First-principles data

Crystal	Symmetry	Case	Functional	Remark	Result
CsAu3S2	P-3m1	-	LDA	doubtful: it includes the strain energy of another functional's geometry	formation energy from the elements -0.34 eV per atom
Ga₂Se₂Te	#166	2D form, 3L	rev-vdW-DF2	-	electronic density of states near the Fermi level (within about 0.2 eV) 0.291 states/eV per atom
Ni₄MnCu₃	#139	substitutional Pd impurity at the Cu site (next to 4 Cu and 8 Ni), 16.7% Pd-doped	r2SCAN	-	total spin magnetic moment of the cell 12.06 μ_B; highest spin moment of any atom 3.763 μ_B
Ni₃C	#167	-	r2SCAN	-	calculated band gap 0.00 eV
CuSe2	Pnnm	(110) surface, 7.9 Å film	r2SCAN	-	electronic density of states near the Fermi level (within about 0.2 eV) 0.488 states/eV per atom
PdAuSn8	C2	neutral Sn vacancy (site 1 of 2), 30-atom cell	PBE	-	average outward displacement of the defect's nearest neighbors 0.102 Å; largest displacement magnitude among host-lattice atoms 0.203 Å
CdCl2-type NiCl₂	#166	2D form, 3L	r2SCAN	-	highest spin moment of any atom 1.599 μ_B
γ-Co₂Zn₁₁	-	-	PBEsol	doubtful	electronic density of states near the Fermi level (within about 0.4 eV) 0.410 states/eV per atom